First-principles data

Calculations on I trapped at a vacancy of Ni in Ni3Al [Pm-3m] (I next to 11 Ni and 1 Al, one Al atom moved from its own site to a site of Ni) with r2SCAN meta-GGA (remark: run without spin, though r2SCAN would give the crystal moments) yield a nearest I–Ni separation of 2.44 Å, a nearest I–Al separation of 2.77 Å and an I–vacancy distance (vacancy on the nearest ideal Al site) of 0.18 Å.